B1WC gives Ir substituting for In in chalcopyrite AgInSe2 (space group I-42d) (1 in 10) (remark: doubtful: the run may have ended in a false, metastable or unconverged electronic or spin state) a calculated largest spacing between adjacent energy levels near the Fermi level of 0.720 eV. As measured, undoped AgInSe2 (chalcopyrite, I-42d) has a band gap of 1.24 eV. HISS gives a neutral vacancy on the sulfur sublattice in MgHg₄STe₄ (space group Imm2, No. 44) (cell size N_atoms = 50) a calculated largest spacing between adjacent energy levels near the Fermi level of 1.077 eV and a calculated E_LUMO − E_HOMO of 1.077 eV. MN12-SX predicts that Te substituting for Se (site 1 of 2) in Ba4SSe3 (space group Pmmm) (16.7% Te) has a calculated largest spacing between adjacent energy levels near the Fermi level of 2.529 eV and a calculated E_LUMO − E_HOMO of 2.529 eV. DFT-HSE06 predicts that Ca₄BiTe₂I (space group I4/mmm, No. 139) has a calculated largest spacing between adjacent energy levels near the Fermi level of 1.585 eV and a calculated E_LUMO − E_HOMO of 1.585 eV. MS0 predicts that cadmium-site indium in Mg₃CdO₄ (space group Cmmm, No. 65) (on 1 of 4 sublattice sites) has a calculated largest spacing between adjacent energy levels near the Fermi level of 2.542 eV and a calculated E_LUMO − E_HOMO of 0.000 eV. mBEEF gives a neutral vacancy on the oxygen sublattice in BaIrSbO₆ (space group P312, No. 149) (cell size N_atoms = 27) a calculated largest spacing between adjacent energy levels near the Fermi level of 0.825 eV and a calculated E_LUMO − E_HOMO of 0.000 eV. DFT-HSE06 predicts that a neutral vacancy on the lead sublattice in Pb₂CdSe₂Te (space group P-3m1, No. 164) (cell size N_atoms = 24) has a calculated largest spacing between adjacent energy levels near the Fermi level of 1.109 eV and a calculated E_LUMO − E_HOMO of 0.125 eV. HSEsol predicts that a neutral Al-on-Ga antisite in Ga2Al2N3P (space group Cmm2) (32-atom cell) has a calculated largest spacing between adjacent energy levels near the Fermi level of 0.779 eV and a calculated E_LUMO − E_HOMO of 0.779 eV.